Simulation summary

PBEsol gives Zn(Al) (next to 6 Al, 3 Ta and 3 Ti) in Ti3Ta2Al2C3 in #160 (1 of 8 replaced) a density of states within about 0.4 eV of the Fermi energy of 0.350 states/eV per atom. r2SCAN gives Fe4PdNi7 in #2 a density of states within about 0.4 eV of the Fermi energy of 0.781 states/eV per atom, a spin polarisation near the Fermi level of -63.89 % and a maximum local spin moment of 3.100 Bohr magnetons. TM gives Sb(Si) (site 3 of 4) in TiNi3Si4 in #26 (doped with 12.5% antimony) a density of states within about 0.4 eV of the Fermi energy of 0.447 states/eV per atom. PBEsol gives neutral Se(i) in MgScSe2 in #164 (calculated in a cell of 36 atoms) a density of states within about 0.4 eV of the Fermi energy of 0.270 states/eV per atom. r2SCAN predicts that Mo(Au) in TiAu2 in #139 (1 of 18 replaced) has a density of states within about 0.4 eV of the Fermi energy of 0.507 states/eV per atom, a spin polarisation near the Fermi level of 15.44 %, a total spin magnetic moment of the cell of 2.936 Bohr magnetons and a maximum local spin moment of 0.974 Bohr magnetons. HSEsol predicts that Ru substituting for Pt in Pt2B in P63/mmc (1 in 16) has a density of states within about 0.4 eV of the Fermi energy of 0.367 states/eV per atom. PBEsol gives TaMoRu2Ni2Si6 in #8 a density of states within about 0.4 eV of the Fermi energy of 0.428 states/eV per atom and a TaRuNiSi3–MoRuNiSi3 mixing energy (R3m endmembers as reference) of 2.931 meV per atom. PBEsol predicts that S(N) (next to 3 Ta and 3 Ti) in Ti3TaAl2N2 in #156 (1 of 8 replaced) has a density of states within about 0.4 eV of the Fermi energy of 0.467 states/eV per atom. HSE06 predicts that Sc substituting for Ni (14-fold site) in Ti3Ni4 in R-3 (1 in 16) has a density of states within about 0.4 eV of the Fermi energy of 0.572 states/eV per atom. r2SCAN predicts that Sb(Cr) in CrAl3 in #139 (1 of 8 replaced) has a density of states within about 0.4 eV of the Fermi energy of 0.315 states/eV per atom, a spin polarisation near the Fermi level of -3.40 %, a total spin magnetic moment of the cell of 3.396 Bohr magnetons and a maximum local spin moment of 3.059 Bohr magnetons. HSE06 gives neutral Pd(i) in IrPd3Ni4Si8 in #8 (calculated in a cell of 32 atoms) a density of states within about 0.4 eV of the Fermi energy of 0.213 states/eV per atom. r2SCAN predicts that Fe(Ni) (10-fold site) in LaZrNi4Ga2 in #187 (doped with 6.25% iron) has a density of states within about 0.4 eV of the Fermi energy of 0.662 states/eV per atom. HSE06+D3(BJ) gives Se(S) (site 2 of 8) in TiMo2VS8 in #156 (1 of 24 replaced) a density of states within about 0.4 eV of the Fermi energy of 0.093 states/eV per atom, a spin polarisation near the Fermi level of -8.99 %, a total spin magnetic moment of the cell of 2.975 Bohr magnetons and a maximum local spin moment of 1.060 Bohr magnetons. PBEsol predicts that Sr substituting for Cd in CdSe in Fm-3m (1 in 16) has a density of states within about 0.4 eV of the Fermi energy of 0.337 states/eV per atom. vdW-DF-cx gives Zn(Ga) (4-fold site) in Y2PdGa2 in #12 (doped with 12.5% zinc) a density of states within about 0.4 eV of the Fermi energy of 0.760 states/eV per atom. r2SCAN+SOC predicts that Ti2Mo3Si4 in #14 has a density of states within about 0.4 eV of the Fermi energy of 0.652 states/eV per atom. mBEEF gives titanium trialuminide (TiAl3) in #139 a density of states within about 0.4 eV of the Fermi energy of 0.366 states/eV per atom. TM predicts that neutral V(Bi) in Hf3B2Bi in #194 (calculated in a cell of 36 atoms) has a density of states within about 0.4 eV of the Fermi energy of 0.404 states/eV per atom. PBEsol predicts that La(Nb) in WC-type niobium mononitride (1 of 18 replaced) has a density of states within about 0.4 eV of the Fermi energy of 0.230 states/eV per atom. TM predicts that Pb(Ga) in URhGa in #189 (doped with 16.7% lead) has a density of states within about 0.4 eV of the Fermi energy of 1.341 states/eV per atom, a spin polarisation near the Fermi level of 50.69 %, a total spin magnetic moment of the cell of 10.88 Bohr magnetons and a maximum local spin moment of 1.837 Bohr magnetons. r2SCAN+D3(BJ) predicts that neutral V(As) in AsP3 in #160 (calculated in a cell of 64 atoms) has a density of states within about 0.4 eV of the Fermi energy of 0.178 states/eV per atom. SCAN+rVV10 predicts that ordered SrZn2Ge0.5Si1.5 in #115 has a density of states within about 0.4 eV of the Fermi energy of 0.193 states/eV per atom. TM predicts that W(Ti) in Zr3Ti3Ge2P in #189 (1 of 9 replaced) has a density of states within about 0.4 eV of the Fermi energy of 0.572 states/eV per atom. rMS-RPBEl predicts that a neutral Co vacancy in CoMoP2 in P63/mmc (32-atom cell) has a density of states within about 0.4 eV of the Fermi energy of 0.359 states/eV per atom.